Calculations on the gas-phase dissociation InCl(NEtMe) → In(NEtMe) + Cl with CCSD(T)//ωB97X-D3(BJ) (remark: not checked against measurements) yield a bond dissociation energy at 0 K of 2.31 eV.
With PBE0-D3(BJ)//ωB97X-D3(BJ), we obtain for the gas-phase dissociation 1,3-C4F6 → C2F3 + C2F3 (parent molecule: hexafluoro-1,3-butadiene) (remark: not checked against measurements) a bond dissociation energy at 0 K of 5.33 eV.
Calculations on the gas-phase dissociation SiMe2(OMe)2 → SiMe2(OMe) + OCH3 with ωB97M-V//ωB97X-D3(BJ) (remark: not checked against measurements) yield a bond dissociation energy at 0 K of 5.22 eV.
Calculations on the gas-phase dissociation ZrCl3(OEt) → ZrCl3 + OEt with B2GP-PLYP-D3(BJ)//ωB97X-D3(BJ) (remark: not checked against measurements; a structure keeps a stray imaginary mode) yield a bond dissociation energy at 0 K of 5.14 eV.